TiBa2Se4, (100) thin film, about 7 Å thick (on the ordered crystal's own axes), with Te for the outermost Se; GGA-PBEsol; mean distance to the closest neighbouring atom: 2.740 Å; distance between the outermost atomic planes: 6.605 Å; nearest-neighbor distance between a substituted site and the rest of the film: 2.622 Å
tetragonal PbCs2F2Cl2 in I4/mmm, (100) facet, 7.3 Å film; LDA; electron affinity χ: 1.93 eV
CsKPdH4 in I-4m2, neutral H vacancy, 56-atom cell, from the pure elements; MACE-MPA-0 (machine-learned potential); E_f: 0.95 eV
orthorhombic AlGa5P3Sb3 in Pmm2, neutral Ga antisite on the Sb site (GaSb) (site 3 of 3), 24-atom cell, from the pure elements; HSE (remark: doubtful: it includes the strain energy of another functional's geometry); E_f: 1.28 eV